Compound; Space group; Method; Remark; Result
Nb5Ga13; Cmmm; r2SCAN + SOC; The undoped crystal's own electrons and holes change the coefficient by 10 μV/K or more up to 10²¹ per cm³ at 300 K, up to 10²¹ at 600 K and up to 10²¹ at 900 K, and the second set's often at heavier doping and lower temperature too. Those values hang on the overlap, and on giving electrons and holes the same relaxation time. HSE06 gives these bands no gap; "undoped conductivity over relaxation time (a, 300 K) 160 ×10¹⁸ per Ω m s; undoped conductivity over relaxation time (a, 600 K) 160 ×10¹⁸ per Ω m s; undoped conductivity over relaxation time (a, 900 K) 160 ×10¹⁸ per Ω m s; undoped conductivity over relaxation time (b, 300 K) 80 ×10¹⁸ per Ω m s; undoped conductivity over relaxation time (b, 600 K) 79 ×10¹⁸ per Ω m s; undoped conductivity over relaxation time (b, 900 K) 78 ×10¹⁸ per Ω m s"
hexagonal In4Se3S; P6_3mc, No. 186; HSE06 + SOC; -; "undoped conductivity over relaxation time (600 K) 1.9e-05 ×10¹⁸ per Ω m s; undoped conductivity over relaxation time (900 K) 0.0018 ×10¹⁸ per Ω m s"
AgCu2VSe4; P-42m; HSE06 + SOC; -; undoped conductivity over relaxation time (900 K) 0.00079 ×10¹⁸ per Ω m s
monoclinic CdC6O4Cl2·3H2O; C2/c, No. 15; HSE06 + SOC; -; "undoped conductivity over relaxation time (best conducting, 900 K) 2e-05 ×10¹⁸ per Ω m s; undoped conductivity over relaxation time (second, 900 K) 1.1e-05 ×10¹⁸ per Ω m s; undoped conductivity over relaxation time (third, 900 K) 8.6e-06 ×10¹⁸ per Ω m s"